First-principles data

compound  symmetry  functional  remark  formation energy [eV/atom]
Ti3MoAl8  Amm2, #38  MACE-MPA-0 (machine-learned potential)  -  -0.37
Co3InPbS2  R-3m, #166  DFT (PBE)  doubtful: it includes the strain energy of another functional's geometry  -0.24